Calculations on the reaction OH* + phenol → OPh* + H2O (surface group's replacement) on hydroxylated In2O3 (bixbyite) (111), 3.4 bridging OH/nm^2 (lateral cell area of 1.78 nm²) with RPBE//r2SCAN+rVV10 (remark: not checked against measurements; the product isn't quite the equation's) yield a reaction energy from separated reactants to separated products of 0.43 eV, an E_rxn with the gaseous product still adsorbed, relative to the separated reactants of 0.12 eV and a product desorption energy of 0.31 eV. Calculations on the reaction SiH3Cl* → SiH3* + Cl* on Ni/Si-terminated NiSi(111) precovered with 1.7 CH2CHCH2 per nm² (1.16 nm² cell) with rev-vdW-DF2 (remark: not checked against measurements) yield a reaction energy for separately adsorbed reactants and products of -1.24 eV.